DFT results

According to ωB97X-D3(BJ), the product complex of the gas-phase ligand exchange TiH2CpCl + SiH4 → TiH3Cp + SiH3Cl (calculated as a singlet) has a Mayer BO (Ti-H, longer additional reactant–reactant bond) of 0.24 and an overall charge on the first reactant's atoms by Hirshfeld (stockholder) partitioning of -0.11 e.